r²SCAN shifted to the HSE06 gap run on Na3MnCr3Se8 (R-3m) finished: refractive index at long wavelengths = 3.17, electronic permittivity = 10.0, refractive index at 589 nm = 3.41, birefringence at long wavelengths = 0.579, birefringence at 589 nm = 0.579, onset of direct absorption at 1 per μm = 0.79 eV
r²SCAN shifted to the HSE06 gap run on Zr2Pt2AlBi (I-42d) finished: refractive index at long wavelengths = 4.10, electronic permittivity = 16.8, refractive index at 589 nm = 5.63, birefringence at long wavelengths = 0.017, birefringence at 589 nm = 0.404, onset of direct absorption at 1 per μm = 1.55 eV